Calculated properties

Within DFT-r2SCAN, AlCo (P2_13) (nonmagnetic calculation) is found to have an E_form of -0.3 eV per atom. In the lab, AlCo (Pm-3m) shows a formation enthalpy of -26.4 kcal/mol, or -0.572 eV/atom (298 K). Within r2SCAN+U+rVV10, Cr4Fe2O15 (P1) is found to have a total magnetic moment per atom of 0.0 Bohr magnetons per atom. C9F2KNb2Sc4Zr4 (R-3m) was studied in DFT-r2SCAN, where its D_calc equals 5.33 g/cc, its formation energy with respect to competing phases equals 46 meV/atom, its cohesive energy equals 6.80 eV per atom and its density of states at the Fermi level equals 0.11 per eV per atom. The (2 1 2) surface plane of CoGa3 (P4_2/mnm) (nonmagnetic calculation) was studied in r2SCAN+rVV10, where its specific surface energy equals 1.4 J/m². The (01-14) surface plane of As6Sn5 (P-3m1) was studied in DFT-r2SCAN, where its specific surface energy equals 0.3 J/m². Cu3Mg2Si (P4_132) (slab: large) was studied in DFT-r2SCAN, where its ΔE_H* (r2SCAN) equals -0.54 eV. IrMg (Pm-3m) was studied in r2SCAN+rVV10, where its bulk modulus K equals 163 GPa. K2PbO2 (P-1) was studied in DFT-r2SCAN, where its D_calc equals 4.68 g/cc, its formation energy with respect to competing phases equals -9 meV/atom and its cohesive energy equals 3.44 eV per atom. Cd2CuS4Zn (I-42m) was studied in DFT-r2SCAN, where its max. atomic moment equals 0.32 μB, its μ_0M_s equals 0.00 T and its energy change from FM to the most stable non-FM ordering equals -7 meV per magnetic atom. The (0 0 1) surface plane of CuO6V2 (Pbam) was studied in DFT-r2SCAN, where its specific surface energy equals 0.5 J/m². Within DFT-r2SCAN, Zr2Co3Al (P63/mmc) is found to have a D_calc of 7.37 g/cc, a formation energy with respect to competing phases of 117 meV/atom, a cohesive energy of 5.19 eV per atom and a density of states at the Fermi level of 0.75 per eV per atom. Within DFT-r2SCAN, CaHfAs2 (R-3m) is found to have an E_form of -1.4 eV per atom.